First-principles data

[DFT (r2SCAN)] YAgS2 in Amm2 (remark: doubtful): directionally averaged hole effective mass (harmonic mean) = 1.554 m₀
[DFT-PBEsol] Al3Ga2InAs6 in P3m1, uniaxial strain ε = +1.6% along [11-20]: directionally averaged hole effective mass (harmonic mean) = 0.183 m₀, E(ε) − E(0) = 1.801 meV per atom, applied uniaxial stress (σ > 0 for tension) = 1.535 GPa
[TASK] Zn5HgS5Se in P3m1: directionally averaged hole effective mass (harmonic mean) = 0.621 m₀, median optical excitation energy = 7.447 eV
[rVV10] C16H16N2S4 in P-1 (remark: doubtful): directionally averaged hole effective mass (harmonic mean) = 6.726 m₀
[rev-vdW-DF2] C10H8As3O6V in C2 (remark: doubtful): directionally averaged hole effective mass (harmonic mean) = 3.933 m₀
[r2SCAN+rVV10] GaScYN3 in Imm2: directionally averaged hole effective mass (harmonic mean) = 0.477 m₀
[r2SCAN+D3(BJ)] C6H2F4O2 in P21/c, +3% equibiaxial strain in (010), other strain components zero (remark: doubtful): directionally averaged hole effective mass (harmonic mean) = 7.793 m₀
[DFT-PBEsol] cadmium niobate (Cd2Nb2O7) in C2/m (remark: doubtful): directionally averaged hole effective mass (harmonic mean) = 1.780 m₀
[SCAN] In3Hg2Li3Se8 in P-4: directionally averaged hole effective mass (harmonic mean) = 0.394 m₀
[DFT-PBEsol] Na2Ge2Se5 in P21/c (remark: doubtful): directionally averaged hole effective mass (harmonic mean) = 2.756 m₀
[hybrid DFT (HSE06)] SrTeWO6 in P3 (remark: doubtful): directionally averaged hole effective mass (harmonic mean) = 4.675 m₀
[mBJ] lanthanum lutetium oxide (LaLuO3) in P3m1, (11-20) plane strained biaxially by +0.8%: directionally averaged hole effective mass (harmonic mean) = 1.624 m₀